Crystal & System & Method & Remark & Result \\
\hline
Cl on O's site in amorphous InGaZnO4 of low density (5.53 g/cm³) & at an O site originally bonded to Ga at 1.85 Å, Zn at 1.93 Å, In at 2.14 Å, Fermi level at the conduction band minimum, against ½Cl2 and ½O2 & HSE06 & a learned potential made the glass; not checked against measurements; one site in one model; the ion has left its site, so it's more like an interstitial near a neutral vacancy; includes a lasting rearrangement of the glass & defect formation energy, q = -1 1.60 eV \\
one N atom replacing one O atom in amorphous In-Ga-Zn oxide (In:Ga:Zn atomic ratio 2:1:3) & O site, originally CN = 3 with r(O–Zn) = 1.85, 2.10 Å and r(O–In) = 2.15 Å, EC − EF = 0, w.r.t. ½N2 and ½O2 & HSE06 & a learned potential made the glass; not checked against measurements, and a related check on crystals missed; one site in one model & defect formation energy, q = +1 4.86 eV; defect formation energy, q = -1 3.85 eV \\
interstitial H near the interface of Si3N4 on Si(001) & 0.2 Å into the Si from interface 2, bonded to 1 N at charge +1, bonded to 1 Si at charge -1, Fermi level at the VBM of Si, against H2 molecules & HSE06 & one site in one model; includes a wider rearrangement of the stack; not checked against measurements & formation energy (q = 0) 1.92 eV; formation energy (q = -1) 1.92 eV \\
substitutional nitrogen impurity (N_O) in an amorphous oxide of In and Zn in the atomic ratio 1:5 & oxygen position formerly bound to zinc at 2.02, 2.04 and 2.05 Å and indium at 2.30 Å, Fermi level at the bottom of the conduction band, relative to half a molecule each of N2 and O2 & r2SCAN & a learned potential made the glass; not checked against measurements, and a related check on crystals missed; a single hole may be bound too weakly; one site in one model & defect formation energy, q = 0 4.37 eV \\
one F atom replacing one O atom in amorphous In-Ga-Zn oxide (In:Ga:Zn atomic ratio 4:1:1) & in place of O that had bonds to Ga (2.00 Å), Zn (2.07 Å) and In (2.27 and 2.30 Å), n-type limit (EF at CBM), ½F2 and ½O2 reservoirs & r2SCAN & a learned potential made the glass; not checked against measurements; one site in one model & defect formation energy, q = +1 -1.86 eV \\
one F atom replacing one O atom in amorphous In-Ga-Zn oxide (In:Ga:Zn atomic ratio 2:2:1) & EF = EC, μ = ½E(F2) and ½E(O2), site with original d(O–Ga) = 1.83 Å, d(O–Zn) = 1.99 Å, d(O–In) = 2.18 Å & r2SCAN & a learned potential made the glass; not checked against measurements; one site in one model & defect formation energy, q = +1 -1.59 eV \\
CH on Ru(0001) in the presence of 9.8 nm⁻² of preadsorbed CH & simulation cell of 1.02 nm² in the surface plane & RPBE//rev-vdW-DF2 & the same calculation in rev-vdW-DF2 missed its lab check on clean surfaces & E_form using CH4 gas and H2 gas as references 1.27 eV; ΔΔE_ads vs. clean surface (positive = weaker binding) 0.40 eV \\
F interstitial in an amorphous In-Ga mixed oxide (In:Ga = 3:1 by moles of metal) & site where it relaxes to a fluoride ion in charge state -1, F coordinated to two In atoms at 2.20 and 2.24 Å, EF at the CBM, relative to ½F2 & HSE06 (relaxed in HSE06) & a learned potential made the glass; not checked against measurements; one site in one model & defect formation energy, q = -1 -2.97 eV \\
one Cl atom replacing one O atom in amorphous In-Ga-Zn oxide (In:Ga:Zn atomic ratio 5:1:6) & EF at CBM, vs. ½Cl2 and ½O2, original O-site coordination: 1 Ga (1.82 Å) + 2 In (2.13, 2.19 Å) & r2SCAN & a learned potential made the glass; not checked against measurements; one site in one model & defect formation energy, q = +1 1.14 eV \\
chlorine-on-oxygen substitutional defect in In2O3 (amorphous) & at an O site with original In–O bond lengths of 2.09, 2.14 and 2.17 Å, EF at the CBM, referenced to ½Cl2 and ½O2 & HISS & a learned potential made the glass; not checked against measurements; one site in one model & defect formation energy, q = +1 0.70 eV \\
C_i near the SiO2/4H-SiC(11-20) interface & 4.7 Å into the amorphous SiO2 from interface 1, bonded to 2 O + 1 Si at charge +2, bonded to 1 O + 2 Si at charge -2, Fermi level at the VBM of 4H-SiC, against graphite & HSE06 & one site in one model; includes a wider rearrangement of the stack; the defect moves or rebonds away from this site; not converged with the cell's size; not checked against measurements & formation energy (q = +1) 3.96 eV \\
Mo(NH)(OH) bound to the (001) face of β-Mo2N terminated by both molybdenum and nitrogen & - & r²SCAN+rVV10//rev-vdW-DF2 & the same calculation in rev-vdW-DF2 missed its lab check & formation energy relative to Mo(s), NH3(g), H2O(g) and H2(g) -1.32 eV \\
N(CH3)2 adsorbed on Si-terminated ZrSi2(021) (axes c < a < b) & - & RPBE//rev-vdW-DF2 & the same calculation in rev-vdW-DF2 missed its lab check & formation energy relative to CH4(g), NH3(g) and H2(g) 1.70 eV \\
C2H5/Mo(321) adsorption system & - & RPBE//rev-vdW-DF2 & the same calculation in rev-vdW-DF2 missed its lab check & E_form using CH4 gas and H2 gas as references 0.93 eV \\
Ti(CH3CH(CH3)O)3 adsorbed on N/Ti-terminated TiN(100) & - & optB88-vdW//rev-vdW-DF2 & the same calculation in rev-vdW-DF2 missed its lab check & formation energy relative to Ti(s), CH4(g), H2O(g) and H2(g) 0.15 eV \\
SiN(C(CH3)(NCH(CH3)2))(CH(CH3)2)/Cu(111) adsorption system & - & optB88-vdW//rev-vdW-DF2 & the same calculation in rev-vdW-DF2 missed its lab check & formation energy ΔEf with respect to gaseous CH4, NH3, SiH4 and H2 5.52 eV \\